DFT results

In2BiSbS2 in Cm (-3% uniaxial strain along [010]) was studied in HSE06+D3(BJ), where its theoretical smallest direct gap equals 1.207 eV, its energy relative to the unstrained cell equals 3.665 meV/atom and its uniaxial stress, positive in tension equals -1.543 GPa.
Within SevenNet-l3i5 (machine-learned potential), SrRuFeB2 in I-4m2 is found to have a lowest optical phonon at the zone centre (negative if imaginary) of 91.04 cm⁻¹.
Within SG4, TlRu$_{2}$Sc$_{3}$ in P4/mmm is found to have a volume of 18.1 Å³/atom.
ZnO in F-43m (+1.12% shear strain between [001] and [110]) was studied in DFT-PBEsol, where its energy relative to the unstrained cell equals 0.292 meV/atom and its shear stress equals 0.709 GPa.
Within DFT-HSE06, Ni$_{6}$SiAs in P4/mmm is found to have an elastic constant C44 of 99.54 GPa, a Poisson's ratio (Hill average) of 0.316, a longitudinal speed of sound in a polycrystal of 6.241 km/s, a transverse speed of sound in a polycrystal of 3.235 km/s and an elastic Debye temperature of 489.0 K.
Within vdW-DF2, LaCu4In2 in I4/mmm is found to have a density of states within about 0.2 eV of the Fermi level of 0.426 states/eV per atom.
Within DFT-HSE06, Ag$_{2}$PdMg$_{4}$ in R$\bar{3}$m is found to have a density of states within about 0.2 eV of the Fermi level of 0.320 states/eV per atom.
Nb$_{2}$SrBaO$_{6}$ in Fm$\bar{3}$m (at 7.5 GPa) was studied in PET-OMat-S (machine-learned potential), where its lowest optical phonon at the zone centre (negative if imaginary) equals 41.74 cm⁻¹.
WRu2Zn in P4/mmm was studied in WC, where its volume equals 14.1 Å³/atom.
Ag$_{2}$SrSe$_{2}$ in P$\bar{3}$m1 was studied in N12, where its elastic Debye temperature equals 208.4 K.
Within DFT-PBEsol, LaBaNO in R3m (biaxially strained by +1.5% in the (10$\bar{1}$0) plane, cell otherwise fixed) is found to have a lowest optical phonon at the zone centre (negative if imaginary) of 46.89 cm⁻¹.
SnAu$_{4}$ in I4/m was studied in r²SCAN-L, where its density of states within about 0.4 eV of the Fermi level equals 0.320 states/eV per atom.
CuAg4Sn in C2/m was studied in DFT (LDA) (remark: doubtful: it includes the strain energy of another functional's geometry), where its formation energy equals 0.06 eV/atom.
Within SevenNet-l3i5 (machine-learned potential), Mn$_{2}$W in Fd$\bar{3}$m is found to have a bulk modulus of 224 GPa.
GaN in P4$_{2}$/mnm was studied in DFT-r2SCAN, where its lowest optical phonon at the zone centre (negative if imaginary) equals 81.41 cm⁻¹, its mean lattice thermal conductivity at 300 K equals 148.2 W/(m K), its lattice thermal conductivity across the c axis at 300 K equals 133.6 W/(m K), its lattice thermal conductivity along the c axis at 300 K equals 177.5 W/(m K) and its mean lattice thermal conductivity at 300 K with a single isotope of each element equals 159.8 W/(m K). As measured, GaN (P63mc) has a thermal conductivity of 2 W/(cm K), or 200 W/(m K) (single crystal, 1e+18 carriers per cm³, in the basal plane, 298 K, n-type, laser flash) and a thermal conductivity of 200 W/(m K) (along c). As measured, GaN (hexagonal, P63mc) has a thermal conductivity of 210 W/(m K).
In$_{6}$N$_{3}$PAs$_{2}$ in P31m was studied in OFR2 (remark: doubtful: it includes the strain energy of another functional's geometry), where its formation energy equals -0.02 eV/atom.